Computed values

Crystal  Symmetry  System  Method  Remark  Result  experimental value
Ni3Ga7  Im-3m  -  DFT (PBEsol)  -  volume per atom 14.5 A^3/atom  -
ScIn2Se4  R-3m  -  vdW-DF-cx  -  E_f -0.84 eV atom⁻¹  -
Ti4ZnBi2  I4/mcm  -  DFT (r2SCAN)  -  net magnetization 0.70 Bohr magnetons per atom  -
V2SiO5  Fddd  -  Boltzmann equation in r2SCAN+U  -  relative contribution of phonon coherences to the lattice thermal conductivity at 300 K (BTE, r2SCAN+U) 6.89 %; average frequency-normalised phonon broadening at 300 K from r2SCAN+U Boltzmann transport calculations 1.43 %  -
Sm3TaO7  C222_1  -  hybrid DFT (HSE06)  4f levels left out  calculated E_gap 5.12 eV  -
ZnAlSbTe  R3m  temperature: 900, carriers: electrons, doping: 19  AMSET, without screening, in r2SCAN with spin-orbit coupling  -  AMSET thermopower at n = 10¹⁹ cm⁻³ and T = 900 K -346 μV/K  -
Li2GeF6 (lithium hexafluorogermanate)  P321  -  HSE06 with spin-orbit coupling  -  calculated E_gap 9.15 eV  -
GeSe2 (germanium diselenide)  I-42d  -  DFT (r2SCAN)  -  modulus of rigidity 13 GPa; elastic modulus (E) 32 GPa  GeSe2 (amorphous): shear modulus = 10 GPa, Young's modulus = 27.5 GPa